First-principles data

Calculations on ScNb<sub>3</sub>In<sub>2</sub>C<sub>2</sub> (No. 156) with isotropic Eliashberg theory in PBEsol yield a superconducting temperature by isotropic Eliashberg theory of 0.0 K.

With r2SCAN+rVV10, we obtain for NaLaBiSb (No. 129) a volume of 30 Å³ per atom.